[transition-state theory on optB88-vdW//r2SCAN+rVV10] amorphous HfO2 with 6.7 OH per 100 Å² of surface, HfCl4 adsorbed on a full inhibitor layer of butyltrihydroxysilane (bound by Si(nBu)(OH)3 + OH* → SiC4H11O3* + H2O; 4.2 per nm²), surface cell area 1.19 nm², p = 10 Pa (remark: not checked against measurements; one patch of a glass that a learned potential made; the reference layer relaxed to a lower form; with estimated vibrations): log10 of the equilibrium fractional coverage by the intact molecule, ignoring reactions (250 °C) = -6.7
[transition-state theory on optB88-vdW//r2SCAN+rVV10] bare TiN(100), dicobalt hexacarbonyl tert-butylacetylene adsorbed on a full inhibitor layer of butanethiol (bound by BuSH → C4H9S* + ½ H2; 5.6 per nm²), 1.78 nm² cell, gas at 10 Pa (remark: not checked against measurements; its electronic state is in doubt; the reference layer relaxed to a lower form; with estimated vibrations): log10 of the equilibrium fractional coverage by the intact molecule, ignoring reactions (250 °C) = -8.2
[transition-state theory on rev-vdW-DF2//r2SCAN+rVV10] amorphous SiO2 with 4.1 OH per nm², reaction O-H* + Mn(iPr-amd)2 → O-Mn(iPr-amd)* + HiPr-amd (Mn(iPr-amd)2 = bis(N,N'-diisopropylacetamidinato)manganese) at a full inhibitor layer of (dimethylamino)trimethylsilane (bound by SiMe3(NMe2) + H* → SiC3H9* + C2H7N; 2.8 per nm²), 1.45 nm² cell, gas at 10 Pa (remark: not checked against measurements; a higher saddle may lie on the way; one patch of a glass that a learned potential made; the slab has a lower form; with estimated vibrations): Arrhenius activation energy of the reaction from the adsorbed state (250 °C) = 3.33 eV, log10 of the rate constant of the reaction from the adsorbed state in s⁻¹ (250 °C) = -22.8, log10 of the reverse rate constant in s⁻¹ (250 °C) = 0.3, log10 of the reaction probability per collision (250 °C) = -36.5